formula	space group	system	method	remark	result
lead cadmium tin sulfide (Pb2CdSn2S5)	R-3m	biaxial ε∥ = +1.5%, (0001) plane	r2SCAN meta-GGA	-	strain perpendicular to the (0001) plane -1.578 %
In8As5Sb3	R3m	-	DFT (PBEsol)	metallic, and in good metals electrons carry most of the heat; the lattice part leaves out scattering by electrons, so may be too high	lowest zone-center optical phonon frequency (negative if imaginary) 19.39 1/cm; κl,avg (300 K) 7.966 W m⁻¹ K⁻¹; 300 K lattice thermal conductivity (LTC) transverse to the c axis 8.494 W m⁻¹ K⁻¹; κL,c(300 K) 6.910 W m⁻¹ K⁻¹; mean κ_lat of the monoisotopic crystal at T = 300 K 7.986 W m⁻¹ K⁻¹
Ni2AuIn intermetallic	P4/mmm	-	r2SCAN meta-GGA	-	D_calc 12.37 g/cm^3; average nearest-neighbor distance ⟨dNN⟩ 2.689 Å; lattice parameter a 4.011 Å; unit-cell parameter c 3.582 Å; average of the 12 shortest interatomic distances from the Ni site 2.738 Å
beryllium zinc lead telluride (BeZn2PbTe4)	P-42m	-	r2SCAN meta-GGA	-	lowest zone-center optical phonon frequency (negative if imaginary) 37.58 1/cm
In3GaP3As	Amm2	-	r2SCAN meta-GGA	-	mean atomic volume 25 Å^3/atom
LiAgTeBr6	R3	-	rVV10	doubtful	mh* (harmonic average over directions) 2.144 m0
sodium silver scandium chloride (NaAg2ScCl6)	R3	-	r²SCAN+SOC	-	mean atomic volume 24 Å^3/atom
MoNiAl2	Fm-3m	-	BEEF-vdW	-	ΔEf -0.2 eV atom⁻¹
VPt intermetallic	Pm-3m	-	DFT (PBEsol)	-	ΔEf -0.2 eV atom⁻¹
titanium molybdenum hafnium carbide (TiMoHfC3)	P3m1	-	LAK	doubtful: it includes the strain energy of another functional's geometry	ΔEf -0.2 eV atom⁻¹
strontium copper oxide (SrCu2O2)	I4_1/amd	under uniaxial strain of +1% in the [001] direction	PET-OMat-S (machine-learned potential)	-	κl,avg (300 K) 2.032 W m⁻¹ K⁻¹; 300 K lattice thermal conductivity (LTC) transverse to the c axis 1.957 W m⁻¹ K⁻¹; κL,c(300 K) 2.184 W m⁻¹ K⁻¹; mean κ_lat of the monoisotopic crystal at T = 300 K 2.037 W m⁻¹ K⁻¹
SnHfSi2O8	Cmmm	-	r2SCAN meta-GGA	-	lowest zone-center optical phonon frequency (negative if imaginary) 91.43 1/cm; κl,avg (300 K) 14.54 W m⁻¹ K⁻¹; mean κ_lat of the monoisotopic crystal at T = 300 K 14.75 W m⁻¹ K⁻¹